According to HISS, a Si vacancy with added 2 H near the interface of pseudomorphic Si0.75Ge0.25 on Si(001) (depth in Si0.75Ge0.25 = 3.4 Å, relative to interface 1) (remark: one site in one model; shallow levels aren't counted) has a stable charge with the Fermi level at the VBM of Si0.75Ge0.25 of 0.00 e and a stable charge with the Fermi level at the CBM of Si0.75Ge0.25 of -1 e.
At the HSE06 level, N on Si's site near the interface of SiO2 on Si0.75Ge0.25(001) strained to Si (depth in Si0.75Ge0.25 = 8.1 Å, relative to interface 1) (remark: one site in one model; shallow levels aren't counted) shows a stable charge with the Fermi level at the VBM of Si0.75Ge0.25 of 1 e and a stable charge with the Fermi level at the CBM of Si0.75Ge0.25 of -1 e.
At the HSE06 level, a Si vacancy near the interface of HfO2/SiO2 on Si0.75Ge0.25(001) pseudomorphically strained to Si (Si0.75Ge0.25 side of interface 4, 1.6 Å in, lower Si0.75Ge0.25 (001) face against SiO2, 4 Si first neighbours) (remark: one site in one model; shallow levels aren't counted; includes a wider rearrangement of the stack) shows a stable charge with the Fermi level at the VBM of Si0.75Ge0.25 of 0.00 e and a stable charge with the Fermi level at the CBM of Si0.75Ge0.25 of -1 e.